Task: estimate the DFT-r2SCAN result for rhombohedral MoW [R-3m].
Answer: energy of formation 0.43 eV/atom

Q: What does DFT-PBEsol give for tetragonal Hf2Si2PI [P4mm]?
A: The energy of formation is -0.73 eV/atom.

Task: estimate the rSCAN result for NaSr2AsI2 [P-6m2].
Answer: energy of formation -1.58 eV/atom

Task: estimate the DFT-PBEsol result for trigonal Mg6SeTe5 [P-3m1].
Answer: energy of formation -0.88 eV/atom

Q: What does DFT-PBE give for tetragonal SnHf2SiO8 [I-4m2]?
A: The energy of formation is -2.75 eV/atom.

Task: estimate the DFT-PBEsol result for monoclinic GeSi2Sb4 [P21/m].
Answer: energy of formation 0.35 eV/atom

Task: estimate the PET-MAD-S 1.6 (machine-learned potential) result for trigonal TiSiC2 [P3m1].
Answer: energy of formation -0.28 eV/atom

Task: estimate the MS2 result for orthorhombic B2Al2N3P [Pmm2].
Answer: energy of formation -0.67 eV/atom